Calculated properties

r2SCAN molecular dynamics predicts that the recoil ejection of O from the surface of bare monoclinic HfO2(-111) (kick 25° from the outward normal at a random open azimuth to the O atom, which has 2 O-Hf bonds to the surface and is outermost, 1.31 nm² cell at 0 K, one trajectory after a recoil of 11.14 eV) has a site-projected magnetic moment of the O (atomic spheres) at 5.62 fs of 0.00 μB, a site-projected magnetic moment of the O (atomic spheres) at 11.32 fs of 0.00 μB, a site-projected magnetic moment of the O (atomic spheres) at 20.02 fs of 0.96 μB, a site-projected magnetic moment of the O (atomic spheres) at 28.97 fs of 1.04 μB, a site-projected magnetic moment of the O (atomic spheres) at 40.68 fs of 1.12 μB and a site-projected magnetic moment of the O (atomic spheres) at 53.57 fs of 1.18 μB. r2SCAN molecular dynamics gives the recoil ejection of O from the surface of MgO(100) surface without adsorbates (11.16 eV primary knock-on atom O in the topmost position, 5 O–Mg bonds to the slab, directed along the normal toward vacuum, 1.41 nm² cell, 0 K, one simulation) a site-projected magnetic moment of the O (atomic spheres) at 4.7 fs of 0.00 μB, a site-projected magnetic moment of the O (atomic spheres) at 9.7 fs of 0.00 μB, a site-projected magnetic moment of the O (atomic spheres) at 14.36 fs of 0.00 μB, a site-projected magnetic moment of the O (atomic spheres) at 20.94 fs of 0.49 μB, a site-projected magnetic moment of the O (atomic spheres) at 29.06 fs of 0.68 μB and a site-projected magnetic moment of the O (atomic spheres) at 37.31 fs of 0.77 μB. r2SCAN molecular dynamics predicts that the recoil ejection of O from the surface of bare anatase TiO2(101) (O atom 0.64 Å below the topmost atom, with 3 O-Ti bonds to the surface, 10.32 eV recoil along the outward surface normal, 1.16 nm² cell, 0 K, single trajectory) has a site-projected magnetic moment of the O (atomic spheres) at 4.89 fs of 0.00 μB, a site-projected magnetic moment of the O (atomic spheres) at 10.25 fs of 0.00 μB, a site-projected magnetic moment of the O (atomic spheres) at 15.62 fs of 0.00 μB, a site-projected magnetic moment of the O (atomic spheres) at 23.82 fs of 1.03 μB, a site-projected magnetic moment of the O (atomic spheres) at 33.96 fs of 1.19 μB and a site-projected magnetic moment of the O (atomic spheres) at 44.33 fs of 1.29 μB. r2SCAN molecular dynamics gives the recoil ejection of O from the surface of initially bare TiN(100), then modified (N replaced by 2 O: 5.6 per nm²) (O atom 0.02 Å below the topmost atom, with 2 O-Ti bonds to the surface, 11.93 eV recoil along the outward surface normal, 0.71 nm² cell, 0 K, single trajectory) a site-projected magnetic moment of the O (atomic spheres) at 43.87 fs of 1.16 μB, a site-projected magnetic moment of the O (atomic spheres) at 53.8 fs of 1.20 μB and a site-projected magnetic moment of the O (atomic spheres) at 64.36 fs of 1.20 μB.